DFT results

In0.25Al0.125Ga0.625As–GaSb0.25As0.75 heterointerface on GaAs(001) by HSE06 + spin-orbit coupling -> conduction-band offset (second layer minus the first layer) 0.139 eV, valence-band offset (first layer minus the second layer) -0.353 eV, theoretical band gap of the first layer 1.16 eV, theoretical band gap of the second layer 0.941 eV
Si–Si0.3125Ge0.5625Sn0.125 heterointerface on Si0.6875Ge0.3125(001) by HSE06 + spin-orbit coupling -> conduction-band offset (second layer minus the first layer) 0.368 eV, valence-band offset (first layer minus the second layer) -0.822 eV, theoretical band gap of the first layer 0.918 eV, theoretical band gap of the second layer 0.464 eV
Ge0.34375Si0.65625–Ge0.71875Si0.28125 heterointerface on Si0.5Ge0.5(001) by HSE06 + spin-orbit coupling -> conduction-band offset (second layer minus the first layer) 0.277 eV, valence-band offset (first layer minus the second layer) -0.322 eV, theoretical band gap of the first layer 0.916 eV, theoretical band gap of the second layer 0.870 eV
Si0.5Ge0.5/Si0.25Ge0.75 on Si0.5Ge0.5(001) by HSE06 + spin-orbit coupling -> conduction-band offset (second layer minus the first layer) 0.147 eV, valence-band offset (first layer minus the second layer) -0.267 eV, theoretical band gap of the first layer 0.968 eV, theoretical band gap of the second layer 0.848 eV
In0.1875Al0.8125As0.6875P0.3125–InP heterointerface on InP(001) by HSE06 + spin-orbit coupling -> conduction-band offset (second layer minus the first layer) -0.310 eV, valence-band offset (first layer minus the second layer) 0.0609 eV, theoretical band gap of the first layer 1.63 eV, theoretical band gap of the second layer 1.38 eV
InP0.5625As0.4375–In0.75Al0.25As0.5P0.5 heterointerface on In0.75Al0.25As(001) by HSE06 + spin-orbit coupling -> conduction-band offset (second layer minus the first layer) 0.295 eV, valence-band offset (first layer minus the second layer) 0.0505 eV, theoretical band gap of the first layer 0.864 eV, theoretical band gap of the second layer 1.21 eV
In0.9375Al0.0625As0.1875P0.8125–InP heterointerface on InP(001) by HSE06 + spin-orbit coupling -> conduction-band offset (second layer minus the first layer) 0.00417 eV, valence-band offset (first layer minus the second layer) 0.0740 eV, theoretical band gap of the first layer 1.31 eV, theoretical band gap of the second layer 1.38 eV
Al0.625Ga0.375As/Al0.25Ga0.75As0.5625Sb0.4375 on GaAs(001) by HSE06 + spin-orbit coupling -> conduction-band offset (second layer minus the first layer) 0.0307 eV, valence-band offset (first layer minus the second layer) -0.859 eV, theoretical band gap of the first layer 1.95 eV, theoretical band gap of the second layer 1.13 eV